The Hf<sub>Sr</sub> defect in Aurivillius-phase SrBi<sub>2</sub>Ta<sub>2</sub>O<sub>9</sub> (Cmc2<sub>1</sub>, orthorhombic) was studied in HSE, where its r<sub>min</sub>(Hf–O), charge state q = +2 equals 2.11 Å and its off-center distance of the Hf dopant, charge state +2 equals 0.32 Å.